Formula, Symmetry, System, Functional, Remark, Result
rhombohedral BaTiO3, R3m, Ru on Ba's site, r2SCAN with HSE06 band edges, a further charge may be stable; the carriers may be the host's own; a charge may not be stable, lowest stable charge -2 e
zincblende gallium(III) arsenide, -, "As vacancy complexed with a Ga-on-As antisite defect, charge +2, spin 1/2, about Cs symmetry, nucleus: As with 4 Ga at 2.39 to 2.47 Å, 3.98 Å from the atom with the most spin, mean of 2 alike", HSE06, probably depends on the cell's size, quadrupole coupling eQVzz/h of ⁷⁵As 40.2 MHz; field-gradient asymmetry η 0.78; net spin on the atom (in its Voronoi cell) 0.015 electrons; net p spin on the atom (in its PAW sphere) 0.007 electrons; net d spin on the atom (in its PAW sphere) 0.001 electrons
amorphous Ga₂O₃ (a-Ga₂O₃), -, "Ga atom (bonded to 4 O; 3.45 Å from the defect) at an O vacancy holding one H (charge -1; as H on metal; the missing O was bonded to 3 Ga; nearest metals Ga at 1.7 Å, Ga at 1.7 Å, Ga at 2.0 Å, Ga at 3.3 Å and Ga at 3.3 Å)", r2SCAN, such values missed their lab check; a learned potential made the glass; metals trap two of the electrons, quadrupole coupling C_Q of ⁷¹Ga 10.0 MHz; field-gradient asymmetry η 0.78
the reaction Ru(Me-amd)2(CO)2* → Ru(Me-amd)(CO)2* + Me-amd* on Ru(0001) precovered with 3.8 NH per nm², -, "1.59 nm² cell, Me-amd: N,N'-dimethylacetamidinate", harmonic transition-state theory on rev-vdW-DF2, "this method missed its lab check on clean surfaces' barriers; the barrier may be far too high, as the path may not begin at the reactant's lowest pose; DFT didn't follow the whole path; may be too fast, as any rise to the separated fragments isn't counted", "log10 of the forward rate constant in s⁻¹ (200 °C) 8.2; log10 of the forward rate constant in s⁻¹ (300 °C) 9.3; log10 of the forward rate constant in s⁻¹ (400 °C) 10.0; log10 of the reaction probability per collision from the gas (300 °C, if the layer doesn't block it) 0.0"
cubic hafnium mononitride, "Fm3̄m, No. 225", substitutional Al on the Hf site at the coherent (111) twin boundary with the mirror plane on the cation layer, r2SCAN, -, Bader charge of Al (on the site nearest the fault plane) 2.36 e; distance from Al to its nearest atom (on the site nearest the fault plane) 2.242 Å; Bader charge of Al (far from the fault) 2.52 e; distance from Al to its nearest atom (far from the fault) 2.112 Å; relaxation volume (far from the fault) -5.2 Å³
amorphous In-Zn-O with In:Zn = 1:1, -, "In atom (bonded to 6 O; 2.92 Å from the defect) at interstitial H (charge -1; as H on metal; nearest metals Zn at 1.6 Å, Zn at 1.6 Å, In at 2.9 Å, In at 2.9 Å and In at 3.2 Å)", HSE06 on r2SCAN geometries, "such values missed their lab check, which had only other elements; a learned potential made the glass; usually not the lowest form at this charge; includes a lasting rearrangement of the glass", quadrupole coupling C_Q of ¹¹⁵In 151 MHz
hydroxylated m-HfO₂(1̄11) surface with 2.3 nm⁻² terminal and 2.3 nm⁻² bridging OH, -, "reaction O-InMe2* + H2O → O-InMe(OH)* + CH4 (co-reactant's ligand exchange; following O-H* + InMe3 → O-InMe2* + CH4; the grafted In is bonded to one O and one OH of the surface), 1.31 nm² surface cell", r2SCAN+rVV10, charges from the smooth valence density, Bader charge of the reacting In atom at the transition state 1.57 e; Bader charge of the reacting C atom at the transition state -0.43 e; Bader charge of the reacting O atom at the transition state -1.26 e; Bader charge of the reacting H atom at the transition state 0.42 e
reaction Rh(EtCp)(chd)* + O* → Rh(cyclo[CH2CHCHCHCHCH])(EtCp)* + OH* on Rh(111) precovered with 7.6 O per nm², -, "1.57 nm² cell, chd: 1,3-cyclohexadiene", harmonic transition-state theory on optB88-vdW//rev-vdW-DF2, "the same calculation in rev-vdW-DF2 missed its lab check on clean surfaces' barriers; the layer rearranges into a lower form than its reference; includes a transfer of charge that depends on the cell, and is probably overstated; the layer has a lower arrangement that the search missed; the search may have missed a lower arrangement of the layer; may be too fast, as any rise to the separated fragments isn't counted", "log10 of the forward rate constant in s⁻¹ (200 °C, per site at unit coverages) 6.7; log10 of the forward rate constant in s⁻¹ (300 °C, per site at unit coverages) 7.7; log10 of the forward rate constant in s⁻¹ (400 °C, per site at unit coverages) 8.5"
c-boron nitride, -, "B-on-N antisite defect, q = 0, S = 1, approx. Cs point group", DD-PBE0 on HSE06 geometries, the ground state is unsure, net spin on all the B atoms 1.53 electrons; net spin on all the N atoms 0.47 electrons
bare (1̄11) surface of monoclinic ZrO₂, -, "O atom (bonded to C, and to Zr of the surface) of intact adsorbed CF3COOH, coverage 0.75 × 10¹⁴ cm⁻²", r2SCAN ΔSCF on r2SCAN+rVV10 geometries, "its lab check passed, but had no case like this; at best metastable, as a reacted form is lower; a bond of the surface opens", "core-level O 1s binding energy (from the vacuum level of the adsorbate-free surface, calibrated to one measured line) 536.47 eV; core-level O 1s binding-energy shift (relative to the substrate's own line) 1.32 eV; initial-state part of the O 1s shift (relative to the substrate's own line) 0.15 eV; final-state (screening) part of the O 1s shift (relative to the substrate's own line) 1.17 eV"
hydrogenated amorphous silicon carbide (SiC:H) with 42% H (modelled as Si40C44H60), -, "reaction Si-Si + H2S → Si-SH + H-Si of one molecule with one Si-Si bond, at one 2.39 Å bond picked as typical, with the attacked Si bonded to 1 H, 2 C and 1 Si, and the leaving Si to 2 C and 2 Si at angles of 95°, 115° and 130° to the bond, before the molecule comes", r2SCAN+rVV10, the glass is a bond-switching model, Bader charge of the attacked Si 2.00 e; Bader charge of the leaving Si 1.65 e
F-covered AlN(0001) (3 F per 4 topmost Al), -, "intact adsorbed MoO2Cl2, coverage 1.00 × 10¹⁴ cm⁻²", r2SCAN on r2SCAN+rVV10 geometries, the slab has an unscreened polarization field; a bond of the surface opens, shift of the vacuum level by the adsorbate (relative to the adsorbate-free surface) -0.01 eV
amorphous In-Zn-O with In:Zn = 1:5, -, "O atom (bonded to 2 In and 2 Zn at 1.96 to 2.35 Å), pristine, quenched model 6", r2SCAN with semicore states, such values missed their lab check; a learned potential made the glass, quadrupole coupling C_Q of ¹⁷O -2.44 MHz
bare Ta(110) substrate, -, "ordered monolayer of the carboxylic acid C12H24O3 (R-COOH → RCOO* + ½ H2, R = 11-hydroxyundecyl), 4.35 × 10¹⁴ molecules/cm², 1 per cell", rev-vdW-DF2, "this kind of calculation missed its lab check; a carboxylate has bent over, and binds through its carbon too", "monolayer thickness (from the uncoated surface's top atom to the molecules', not counting H) 13.7 Å"
wurtzite GaN with 16.7% In on the cation sublattice, -, "(0001) film, in-plane biaxial strain +1%, a single quasi-random Ga₄₀In₈N₄₈ configuration, best (lowest) unconstrained path found for reversing P in 48 f.u.", HSE06 on r2SCAN+rVV10 geometries, not checked against measurements, switching barrier 105.9 meV per formula unit
2H-tungsten diselenide, "P6₃/mmc, No. 194", "H interstitial defect, N↑ − N↓ equivalent to 0 μB at q = +1 and 1 μB at q = 0", r2SCAN, such values missed their lab check, "relaxation energy (charge +1, from the geometry of charge 0) 0.16 eV; Huang Rhys factor (charge +1, from the geometry of charge 0) 9.5; effective phonon energy (charge +1, along the +1/0 configuration coordinate) 16 meV; effective phonon energy (charge 0, along the +1/0 configuration coordinate) 8 meV; emission width at 0 K (hole capture at charge 0) 0.15 eV"
pristine (110) facet of rutile-type TiO₂, -, "Ti atom (in Cl3Ti; bonded to 3 Cl, and to 3 O of the surface) of the adsorbed product of the step TiCl4 → TiCl3* + Cl*, coverage 0.87 × 10¹⁴ cm⁻²", PBEsol ΔSCF on r2SCAN+rVV10 geometries, "its lab check passed, but had no case like this; the product may have lower forms; less sure for a transition metal in a compound", core-level Ti 2p3/2 binding-energy shift (relative to the substrate's own line) -0.19 eV
β-Si₃N₄(0001) with 6.0 Si-H and 6.0 NH per nm², -, "etch step (*N)2(*NH)SiH + HF(g) + HF(g) → (*N)2SiHF···*NH2 + HF(g) (HF adding across the Si-N back bond (to *NH), with a second HF as the proton's relay), 1.50 nm² supercell", r2SCAN+rVV10, this method missed its lab check on barriers, "activation barrier (from the adsorbed state) 0.57 eV; transition-state energy (relative to the separated reactants) -0.48 eV; reverse barrier (from the adsorbed products) 0.11 eV; overall barrier (largest rise from any state to a later one, desorption included) 1.03 eV"
c-silicon, -, "Li interstitial defect complexed with a Pt substitutional, charge -1, spin 1, about Cs symmetry, nucleus: Si with 1 Pt at 2.33 Å, 3 Si at 2.34 to 2.35 Å and 1 Li at 2.63 Å, 2.33 Å from the atom with the most spin", PBEsol on HSE06 geometries, the ground state is unsure; sensitive to the k-mesh, net spin on the atom (in its Voronoi cell) 0.089 electrons
perovskite SrZrO3 with 1 Mg for Zr and 2 Ta for Zr in 8 formula units, -, "lowest arrangement found, stress-free, space group P-1, pseudocubic axes a ≤ b ≤ c", r2SCAN+rVV10, not checked against measurements, lattice constant a 4.054 Å; lattice constant b 4.058 Å; lattice constant c 4.064 Å; volume per formula unit 66.86 Å³; mean bond angle at the anions that join octahedra 158.8 degrees; largest deviation of a cell angle from 90° 0.1 degrees
the gas-phase reaction HfCpCl3 + Si(OH)(OSiH3)3 → Hf(OH)Cl3 + Si(OSiH3)3(cyclo[CHCHCHCHCH]), -, second reactant: a molecular model of a lone silanol; surface modeled: silica, ωB97M-V//ωB97X-D3(BJ), not checked against measurements, reaction enthalpy at 298 K 110.6 kJ/mol; Gibbs energy of reaction at 100 °C and 1 bar 115.6 kJ/mol; Gibbs energy of reaction at 200 °C and 1 bar 116.2 kJ/mol; Gibbs energy of reaction at 300 °C and 1 bar 116.6 kJ/mol; Gibbs energy of reaction at 400 °C and 1 bar 116.9 kJ/mol
amorphous In-Zn-O with In:Zn = 2:1, -, "In atom (bonded to 6 O; 3.80 Å from the defect) at an O vacancy (charge +2; the missing O was bonded to 3 In; nearest metals In at 2.1 Å, In at 2.5 Å, In at 2.8 Å, Zn at 3.0 Å and Zn at 3.3 Å)", HSE06 on r2SCAN geometries, "such values missed their lab check, which had only other elements; a learned potential made the glass; includes a lasting rearrangement of the glass; the sign means little, as η is near 1", quadrupole coupling C_Q of ¹¹⁵In -183 MHz
Si vacancy with added 4 H near the interface of pseudomorphic Si0.5Ge0.5 on Si(001), -, "Si side of interface 1, d = 3.4 Å", HSE06, one site in one model; not checked against measurements, binding energy (positive if bound) relative to 4 separate atoms of interstitial H 6.8 Å into the Si (Fermi level at the VBM of Si0.5Ge0.5) 8.56 eV; binding energy (positive if bound) relative to 4 separate atoms of interstitial H 6.8 Å into the Si (Fermi level at mid-gap of Si0.5Ge0.5) 9.06 eV; binding energy (positive if bound) relative to 4 separate atoms of interstitial H 6.8 Å into the Si (Fermi level at the CBM of Si0.5Ge0.5) 6.85 eV
zincblende cadmium telluride, "F4̄3m, No. 216", "Cl on the Te site complexed with As on the Te site, charge 0, Cs symmetry, atom: the defect's Cl, with 3 Cd as neighbours", HSE06 at r2SCAN's lattice, the structure may be metastable in r2SCAN, "single-atom (Einstein) wavenumber (stiffest axis, with all other atoms held, 64-site cell, one k-point) 120 cm-1"